r2SCAN meta-GGA run on orthorhombic Ba4AuSi3 (barium gold silicide) in Pmm2, #25 finished: volume = 32.6 Å³/atom
r2SCAN meta-GGA run on alpha-Si3N4 finished: net magnetic moment = 0.00 μB/atom
r2SCAN meta-GGA run on tetragonal Mn-Ga-Al compound Mn3Ga2Al2 in I4/mmm, #139 finished: volume = 14.3 Å³/atom
G0W0@r2SCAN (with r2SCAN's spin-orbit coupling added) run on monoclinic CsTeSe3 in P21/c, #14 finished: theoretical least direct gap by G0W0 with spin-orbit coupling = 1.68 eV, theoretical excess of the least direct gap over the band gap by G0W0 with spin-orbit coupling = 0.18 eV